DFT results

N on O's site in amorphous In-Ga-Zn oxide (In:Ga:Zn = 2:1:3), at an O site originally bonded to Zn at 1.85 Å, Zn at 2.10 Å, In at 2.15 Å | DFT-r2SCAN (remark: a learned potential made the glass; not checked against measurements, and a related check on crystals missed; a single hole may be bound too weakly; one site in one model) | Ec − ε(+1/0): 0.27 eV | Ec − ε(0/−1): 0.47 eV | ε(+1/0) − Ev: 0.66 eV | ε(0/−1) − Ev: 0.46 eV